Calculated properties

rhombohedral barium metatitanate, Zn interstitial by r2SCAN with HSE06 band edges (remark: a lower state may be missing) -> ZPL (h⁺ capture at q = +1) 3.54 eV, lattice relaxation energy for hole capture by the +1 charge state 0.65 eV, mean phonon energy Eph for capture of a hole by the +1 charge state 76 meV, HR factor S, lower limit (h⁺ capture, charge state +1) 8.6, ΔEb (classical, nonradiative hole capture, q = +1) 3.18 eV, 300 K emission peak width (FWHM) for capture of a VBM hole by the +1 charge state 0.55 eV
tantalum monoarsenide (space group I4₁md, no. 109), freestanding 0.59 nm thick membrane with (001) surface orientation, made, thickness: 4 atomic layers, termination: asymmetric (Ta on top), top-side adsorbate: ordered H at 8.4 atoms/nm², temperature: 300 K, transport axis: in-plane <100> with the lower conductance by RPBE on rescaled r2SCAN geometries (remark: not checked against measurements; functionals differ widely on its moments) -> ballistic conductance per unit width for a Fermi level shift of -0.2 eV 2.99 G₀/nm, ballistic conductance per unit width for a Fermi level shift of -0.1 eV 3.10 G₀/nm, ballistic conductance per unit width for a Fermi level shift of +0.1 eV 2.52 G₀/nm, ballistic conductance per unit width for a Fermi level shift of +0.2 eV 2.15 G₀/nm
sphalerite-type cadmium(II) telluride, Cd vacancy, spin-polarized, total moment 1 μB at charge state -1 and 0 μB at charge state -2 by HSE06 + one-dimensional multiphonon theory (remark: one charge is never the lowest (negative U); from an extrapolated curve; such values missed their lab check badly, and real capture can be far faster) -> direct multiphonon hole capture cross-section at 150 K, charge state -2 9.2e-15 cm²
N on O's site near the interface of amorphous Al2O3 on amorphous In3GaZn2O8, 0.1 Å into the amorphous In3GaZn2O8 from interface 1, at a site bonded to 1 Al + 1 Ga + 1 In by HISS (remark: one site in one model; includes a wider rearrangement of the stack; not converged with the cell's size; an unsure charge correction; its depth differs with its charge; the same calculation in HSE06 missed its lab check) -> effective U for charge state +4 0.90 eV, effective U for charge state +3 0.88 eV, effective U for charge state +2 -0.13 eV
Ir(MeCp)(chd) adsorbed on Ir(211) precovered with 5.5 H per nm², 1.82 nm² cell, chd: 1,3-cyclohexadiene by rev-vdW-DF2 (remark: this method missed its lab check on clean surfaces; an adsorbate's ring lies on the surface, and has nearly left its metal; an adsorbed state may be short-lived) -> adsorption energy difference from the bare surface (positive if weaker) 1.34 eV
gas-phase protolysis Cu(iPr-amd) + CH3CH(CH3)OH → Cu(CH3CH(CH3)O) + HiPr-amd, HiPr-amd: N,N'-diisopropylacetamidine, iPr-amd: N,N'-diisopropylacetamidinate by PBE0-D3(BJ)//ωB97X-D3(BJ) (remark: the same calculation in ωB97M-V missed its lab check on transition metals' reaction enthalpies) -> H(products) − H(reactants) at 298 K 49.7 kJ/mol
gaseous Al(nPr)Cl, name: chloro(propyl)aluminium by binary-encounter-Bethe (BEB) theory on G0W0 levels//ωB97X-D3(BJ) (remark: not checked against measurements) -> Maxwellian electron-impact ionization rate coefficient at Te = 2 eV 5.9e-16 m³/s, Maxwellian electron-impact ionization rate coefficient at Te = 3 eV 4.1e-15 m³/s, Maxwellian electron-impact ionization rate coefficient at Te = 5 eV 2.5e-14 m³/s, Maxwellian electron-impact ionization rate coefficient at Te = 10 eV 1.2e-13 m³/s
cubic yttrium sesquioxide (space group Ia3̄, no. 206), Fe-on-Y substitution, global-minimum configuration found for each charge state by hybrid DFT (HSE06) (remark: the supercell may bias an open shell's anisotropy; not checked against measurements) -> P_min (q = 0), lowest principal value of the elastic dipole tensor Pij (P > 0 for expansion) -12.0 eV, intermediate eigenvalue of the elastic dipole tensor in charge state 0 (positive for lattice expansion) -12.0 eV, maximum eigenvalue of the elastic dipole tensor Pij for q = 0 (positive = expansive) -8.7 eV
aqueous cleavage of the Si-Si bond of SiH2(NH2)-SiH3 (a cluster model of silicon-rich nitride) by water, associative route in pure H₂O, 3 explicit waters in addition to the reactants by ωB97M-V/SMD//B3LYP-D4 (remark: this method missed its lab check) -> contribution of the gas-phase electronic energy to Δ‡G at T = 25 °C 65.6 kJ/mol, continuum solvation component of the Gibbs free energy barrier at 25 °C -36.2 kJ/mol, contribution of the zero-point energy change to the free energy of activation at 25 °C -0.6 kJ/mol, thermal enthalpy term in the activation free energy at 25 °C -1.9 kJ/mol, contribution of the entropy of activation to ΔG‡ at 25 °C (−TΔS‡) 44.8 kJ/mol
non-crystalline Ga-Zn oxide of metal composition Ga:Zn = 1:2, Zn atom (bonded to 4 O; 2.52 Å from the defect) at an O vacancy holding two H (charge +2; as one H on metal and a hydroxyl; the missing O was bonded to 1 Ga and 3 Zn; nearest metals Ga at 1.7 Å, Zn at 2.3 Å, Zn at 2.8 Å, Zn at 3.0 Å and Zn at 3.4 Å) by DFT (r2SCAN) (remark: such values missed their lab check; a learned potential made the glass) -> C_Q (e²qQ/h) of ⁶⁷Zn -19.1 MHz, EFG asymmetry parameter η 0.69
Si₂H₆* dissociation to SiH₃SiH₂* + H* on Si/Ru(101̄5) with 5.9 Si atoms/nm², simulation cell of 1.35 nm² in the surface plane by harmonic transition-state theory on optB88-vdW//rev-vdW-DF2 (remark: the same calculation in rev-vdW-DF2 missed its lab check on clean surfaces' barriers) -> log10 of the reactive sticking probability at 300 °C 0.0
amorphous mixed oxide of indium, gallium and zinc in the atomic proportions 1:1:4, Zn atom (with a share of the trapped electrons; neighbours O at 2.03, 2.03 and 2.10 Å; nearest metal Ga at 2.49 Å; 1.74 Å from the defect) at an O vacancy holding one H (charge -1; as H on metal; the missing O was bonded to 1 Ga and 2 Zn; nearest metals Ga at 1.6 Å, Zn at 1.7 Å, Zn at 2.3 Å, Zn at 3.1 Å and Zn at 3.2 Å) by DFT (r2SCAN) (remark: a learned potential made the glass; metals trap two of the electrons, and in HSE06 such forms are almost never as stable as charge +1) -> excess s-electron population in the atomic sphere over that of the same atom in the absence of the defect 0.07
the reaction Rh(acac)(cod)* → Rh(CH3C(O)CHC(CH2)O)(cod)* + H* on Rh(211) precovered with 5.6 CH3 per nm², 1.78 nm² cell, acac: acetylacetonate, cod: 1,5-cyclooctadiene by RPBE//rev-vdW-DF2 -> apparent activation energy relative to the gas-phase reactant 4.21 eV
amorphous mixed oxide of indium, gallium and zinc in the atomic proportions 2:1:3, O atom (of those within 4 Å) whose 1s level changes most at an O vacancy (charge 0) by HSE06 on r2SCAN geometries (remark: such values missed their lab check; a learned potential made the glass; some sites may ionize in a larger cell; some sites include a lasting rearrangement of the glass) -> average of abs(C_Q) for oxygen-17 over the 5 sites where it is bound to 1 In, 1 Ga and 2 Zn 2.49 MHz
V_O defect in the interface region of Si₂N₂O on Si(001), distance to interface 1 = 1.9 Å, in a-Si₂N₂O, Si coordination number 2 by DFT (r2SCAN) (remark: one site in one model; a metastable level in HSE06; the same calculation in HSE06 missed its lab check) -> +2/+1 trap level above the silicon valence band edge 0.15 eV
CaF2 (space group Fm-3m), interstitial H, net spin 0 μB at charge +1 and 1 μB at charge 0 by DD-r2SCAN (remark: one charge is never the lowest (negative U); one vibration describes it poorly; other motions may carry the capture; the carrier changes its orbital on the way; from an extrapolated curve; such barriers missed their lab check, and real ones can be far lower) -> nonradiative hole capture barrier in the Marcus approximation, charge state 0 before capture 0.07 eV
β-trisilicon tetranitride, complex formed by a C-on-Si substitution and a N vacancy, 3-fold Si-coordinated N site, mean distance 1.74 Å, total magnetic moment 1 μB for q = -2 and 0 μB for q = -3, metastable configuration for q = -3 by DFT (r2SCAN) (remark: the same atoms are lower as another defect; this method missed its lab check) -> (2-/3-) CTL above the VBM 4.98 eV, (2-/3-) CTL below the CBM 0.01 eV
H out-diffusion at Si-terminated Mo₃Si(110), 7 H adatoms per cell (10.3 per nm²), the least tightly bound one going from its lowest-energy absorbed state 2.15–4.3 Å deep to the lowest-energy one up to 2.15 Å deep, the rest staying on the surface by RPBE on rescaled rev-vdW-DF2 geometries (remark: not checked against measurements) -> effective barrier for the overall process, ZPE not included 0.34 eV
gaseous Mo(NtBu)2(NMe2)2, name: bis(tert-butylimido)bis(dimethylamido)molybdenum by G0W0@ωB97X-D3(BJ)//ωB97X-D3(BJ) (remark: not checked against measurements) -> binding energy of the occupied level numbered 1 from the HOMO, degenerate sets counted once 7.2 eV, binding energy of the occupied level numbered 2 from the HOMO, degenerate sets counted once 8.2 eV, binding energy of the occupied level numbered 3 from the HOMO, degenerate sets counted once 8.5 eV, binding energy of the occupied level numbered 4 from the HOMO, degenerate sets counted once 9.7 eV, binding energy of the occupied level numbered 5 from the HOMO, degenerate sets counted once 10.0 eV, binding energy of the occupied level numbered 6 from the HOMO, degenerate sets counted once 11.4 eV
hydroxylated m-HfO₂(1̄11) slab with 2.3 singly coordinated and 2.3 bridge-bonded OH groups per nm² of surface, Al atom (in C3H7AlO; bonded to O, and to 3 O of the surface) of the adsorbed product of the step O-H* + O-AlMe(OiPr)* → (O)2Al(OiPr)* + CH4 (earlier: AlMe2(OiPr) monomer binds at O-H and loses Me as CH4), surface coverage 0.76 nm⁻² by r2SCAN+rVV10 (remark: the product may have lower forms) -> bond length d(Al-O) 1.76 Å, distance from Al to the nearest surface O atom 1.69 Å, longest adsorbate–surface Al–O bond 1.90 Å, height above the topmost non-hydrogen atom of the adsorbate-free surface 0.0 Å
uncovered (101̄0) surface of hexagonal wurtzite-type ZnO, ordered monolayer of the phosphonic acid C6H2F5O3P (R-PO(OH)2 → RPO3H* + H*, R = pentafluorophenyl, H* on a surface anion) by BEEF-vdW on rev-vdW-DF2 geometries (remark: not checked against measurements; a small difference, which magnifies errors; at one density or more, protons moved, so the layer isn't quite the equation's product) -> reaction energy ΔEr per molecule inserted into the monolayer (from 2.39 to 2.98 molecules/nm², negative if downhill) -3.2 eV, reaction energy ΔEr per molecule inserted into the monolayer (from 2.98 to 3.98 molecules/nm², negative if downhill) -1.1 eV
gaseous TeCl(OEt), name: chloro(ethoxo)tellurium by binary-encounter-Bethe (BEB) theory on G0W0 levels//ωB97X-D3(BJ) (remark: not checked against measurements) -> Maxwellian electron-impact ionization rate coefficient at Te = 2 eV 6.6e-16 m³/s, Maxwellian electron-impact ionization rate coefficient at Te = 3 eV 4.4e-15 m³/s, Maxwellian electron-impact ionization rate coefficient at Te = 5 eV 2.5e-14 m³/s, Maxwellian electron-impact ionization rate coefficient at Te = 10 eV 1.2e-13 m³/s
the reactant complex of the gas-phase abstraction SiH(N(CH3)2)3 + Br → SiH(N(CH2)(CH3))(N(CH3)2)2 + HBr, doublet by PBE0-D3(BJ)//ωB97X-D3(BJ) (remark: not checked against measurements) -> H(298 K) − ΣH(free reactants, 298 K) -66.3 kJ/mol
reaction Ta((CH3)3CN)(N(CH3)2)2(NH2)* → Ta((CH3)3CN)(N(CH3)2)(NH2)* + N(CH3)2* on N-terminated ε-TaN(10-11) by r2SCAN+rVV10//rev-vdW-DF2 (remark: this method puts whole depositions too far uphill) -> energy of reaction with all species adsorbed separately -0.95 eV
monoclinic P21/c HfO₂ with 6.25% cation-site Ca doping and 3.12% of O sites vacant for charge compensation, on a (001) polar-phase template at +2% epitaxial strain, in its own energetically favored orientation, one Hf₃₀Ca₂O₆₂ quasirandom configuration by HSE06 on r2SCAN+rVV10 geometries (remark: not checked against measurements) -> total energy difference with respect to the Pca2_1 ferroelectric film -75.1 meV per formula unit
tungsten interstitial in amorphous GeS₂, defect charge +4, EF at mid-gap, mean over cells (lowest-energy site in each) by DD-PBE0 on r2SCAN geometries (remark: not checked against measurements; a learned potential made the glass; the guest binds to a flaw of the glass in some cells) -> E_sol vs. isolated W atom -3.17 eV
the aqueous oxidation of the Si-C bond of Si(OH)2F-CH2SiH3 (a cluster model of SiC or SiCO) by H2O2 with F⁻, 3 further explicit waters, etchant at 1 mol/L, its parts already together, multistep oxidation by LC-ωPBE-D3(BJ)/SMD//B3LYP-D4 (remark: this method missed its lab check; the change with temperature is unreliable) -> log10 of the per-bond transition state theory rate in s⁻¹ at 80 °C with 1 M preformed etchant complex -13.4
non-crystalline Hf₂Si₂O₅N₂, reaction Hf-O + NH3 → Hf-NH2 + H-O of one molecule with one Hf-O bond, one bond chosen for product stability, 1.96 Å long, coordination 6 O at the attacked Hf and 2 Hf at the leaving O, angle at that O 147° by rev-vdW-DF2 on r2SCAN+rVV10 geometries (remark: the same calculation in r2SCAN+rVV10 missed its lab check on reaction energies; a learned potential made the glass; other bonds change too; the search is unsure in glasses with a metal; the attacked bond doesn't fully break) -> ΔE_rxn (vs. free molecule + empty glass, negative = favourable) -1.41 eV
Sn-decorated Σ5 (210)[001] symmetric tilt grain boundary in bcc W, areal solute density 1.11 atoms/nm² by DFT (r2SCAN) (remark: this method missed its lab check) -> segregation energy at the most stable site, relative to the most stable site in bulk W (negative = bound) -1.30 eV
bixbyite diindium trioxide, complex formed by a Sn-on-In substitution and an In vacancy, In sites with 6 O ligands, mean bond length 2.18 Å, and 6 O ligands, mean bond length 2.19 Å, net spin moment 1 μB when the charge is -1 and 0 μB when it is -2, metastable geometry at charge -2 by DFT (r2SCAN) (remark: one charge is never the lowest (negative U); the host also self-traps holes; such values missed their lab check) -> 0 K emission peak width (FWHM) for capture of a VBM hole by the -2 charge state 0.33 eV
hydrogenated silicon-rich silicon nitride (SRN, a-SiN:H, H atomic fraction 13%) represented by Si₅₂N₅₆H₁₆, reaction Si-N + HCl → Si-Cl + H-N of one molecule with one Si-N bond, at one 1.76 Å bond picked for a low product, with the attacked Si bonded to 1 H, 2 N and 1 Si, and the leaving N to 3 Si at angles of 119° and 125° to the bond, in the product by r2SCAN+rVV10 (remark: the glass is a bond-switching model) -> interatomic distance from the attacked Si center to the leaving-group N 2.37 Å, interatomic distance from the attacked Si center to the Cl of the reacting molecule 2.13 Å, distance between the Cl of the molecule and the transferred H 2.57 Å, distance between the leaving-group nitrogen and the transferring hydrogen 1.03 Å
hydrogen-free diamond(100) (2×1) symmetric-dimer surface, Hf atom (bonded to 4 Cl, and to C of the surface) of intact adsorbed HfCl4, surface coverage 0.99 nm⁻² by r2SCAN ΔSCF on r2SCAN+rVV10 geometries (remark: not checked against measurements; a lower magnetic state wasn't used; less sure, as electrons probably drifted into a level that the hole pulls down; less sure for a transition metal in a compound) -> ΔEB(Hf 4f7/2) relative to Hf bound to 4 Cl in HfCl₄(g) -1.74 eV, final-state relaxation contribution to the Hf 4f7/2 chemical shift from hafnium bonded to 4 chlorine atoms in the free HfCl₄ molecule -1.61 eV